First-principles data

| crystal | symmetry | theory | mean Bader charge (La) [e] | mean Bader charge (Sc) [e] | mean Bader charge (Pd) [e] |
|---|---|---|---|---|---|
| LaSc4Pd5 | P4/mmm | DFT (r2SCAN) | 1.21 | 1.60 | -1.52 |